At the HSE06 at r2SCAN's lattice level, the complex formed by a Ba-on-Hf substitution and a S-on-O substitution (Ba_Hf–S_O) in baddeleyite-type hafnia (charge +4, at a 3-fold site of O, C1 symmetry, local vibrational mode: the 2nd highest of 3, mainly a stretch of O-S) (remark: its lab check passed, but had no case like this) shows a wave number within the harmonic approximation of 978 cm^-1.